Si(100)-(2×1):F with one F per dimer Si atom, one impact of a neutral 50 eV Ar atom, incident along the normal, on a line that passes 1.28 Å from F 1.5 Å above the top and 1.26 Å from Si at the top, slab at 0 K, depths below the host's highest atom, negative above it by r²SCAN molecular dynamics (remark: one trajectory, not a mean) => nearest-neighbor distance of the projectile at t = 0.8 fs 3.24 Å, nearest-neighbor distance of the projectile at t = 5 fs 2.65 Å, nearest-neighbor distance of the projectile at t = 9.2 fs 2.12 Å, nearest-neighbor distance of the projectile at t = 13.5 fs 1.71 Å, nearest-neighbor distance of the projectile at t = 18.1 fs 1.68 Å, nearest-neighbor distance of the projectile at t = 22.9 fs 2.05 Å